Cu2PdSe (Cmcm, No. 63) | r²SCAN | formation energy -0.07 eV per atom
V3CS (Cmcm), (130) surface | r²SCAN | surface energy 1.12 J/m²
SnGe4O9 (C2, No. 5) | r²SCAN | density 5.13 g/cm³ | energy above competing phases 73 meV/atom | cohesive energy 4.86 eV/atom
TlYW2O8 (C2/c) | r²SCAN | net magnetic moment 0.00 μB per atom
Y3H2 (P-3m1) | r²SCAN+rVV10 | volume 20.9 Å³ per atom
(11-21) GaMoGe surface (P3_212, No. 153) | r²SCAN | surface energy 1.66 J/m²
SiSe2 (P-3m1), (0001) surface | r²SCAN+rVV10 | surface energy 0.15 J/m²
NdP3O9·3H2O (P-6, No. 174) | r²SCAN (remark: 4f moments left out) | net magnetic moment 0.00 μB per atom
Zn2TeS (Cm), (30-1) surface | r²SCAN | surface energy 0.40 J/m²
(301) Sc2Te surface (Pnma, No. 62) | r²SCAN+rVV10 | surface energy 1.11 J/m²
Pd8Sb3 (R-3c) | r²SCAN | calculated band gap 0.00 eV
nickel chlorostannate (NiSnCl6) (P-31c, No. 163) | r²SCAN+rVV10 | largest atomic moment 1.60 μB | magnetisation 0.00 T | lead of parallel spins over the best other order -1 meV per magnetic atom
Sc4SiS2 (Cmcm, No. 63) | r²SCAN | bulk modulus 95 GPa
TlFe2Sc6 (Immm, No. 71) | r²SCAN | density 5.14 g/cm³ | energy above competing phases 45 meV/atom | cohesive energy 4.09 eV/atom | states at Fermi level 0.70 per eV per atom
Ni6Fe5Ge (P4/mmm, No. 123) | r²SCAN | largest atomic moment 3.00 μB | magnetisation 1.54 T | size of the spin polarisation at Fermi level 59 % | lead of parallel spins over the best other order 29 meV per magnetic atom
InSmS3 (Pnma, No. 62) | HSE06 (remark: 4f levels left out) | calculated band gap 1.66 eV